Computed values

When TaNb3B3C [Cm] is calculated with N12, the formation enthalpy is -0.72 eV atom⁻¹.
We ran r²SCAN on zinc-blende ZnTe (external pressure of 6 GPa) and found that its computed band gap is 2.30 eV. When ZnTe (cubic, F-43m) at ambient pressure is measured, the band gap is 2.26 eV (300 K).